SnO2(100) with a Sn(100) overlayer was studied in r2SCAN+rVV10 with HSE06 band edges, where its Schottky barrier Φn equals -0.76 eV.

R-3m Bi(01-12) on C2/c GdNbO4(110) was studied in r2SCAN+rVV10 with HSE06 band edges (remark: this method failed a lab check: a barrier's change between two metals on one substrate; 4f levels left out), where its Schottky barrier Φn equals 2.28 eV and its Schottky barrier Φp equals 2.91 eV.

Within r2SCAN with HSE06 band edges, Pt5Ga3 on 6H-SiC(0001) (remark: this method failed its lab check) is found to have a Schottky barrier Φn of 1.57 eV and a Schottky barrier Φp of 1.34 eV.

RhTe(10-11)/Cu2MgSiSe4(010) was studied in r2SCAN+rVV10 with HSE06 band edges (remark: this method failed a lab check: a barrier's change between two metals on one substrate), where its Schottky barrier Φn equals 1.23 eV and its Schottky barrier Φp equals 0.88 eV.

Within r2SCAN+rVV10 with HSE06 band edges, Pt(001) on HfO2(210) (polar orthorhombic hafnia structure) is found to have a Schottky barrier Φn of 3.65 eV. As measured, Pt on HfO2 has a Schottky barrier for electrons of 3.3 eV (film, from band gap minus valence band offset, XPS).

Within r2SCAN+rVV10 with HSE06 band edges, ZnWO4(010) with an Au(111) overlayer is found to have a Schottky barrier Φn of 1.45 eV.

Within r2SCAN with HSE06 band edges, a LaCu2 contact to InGaAs2(110) (remark: this method failed its lab check) is found to have a Schottky barrier Φn of -0.07 eV and a Schottky barrier Φp of 0.59 eV.

Within r²SCAN, Al-for-Ga substitution at the Au/GaAs interface, Au(001) on GaAs(001) (2D concentration of 1.56×10¹⁴ atoms per cm²) (remark: an idealized interface; this method failed its lab check on Si and Ge) is found to have an electron Schottky barrier height of 0.63 eV and a Schottky barrier height to p-type material, φBp of 0.33 eV.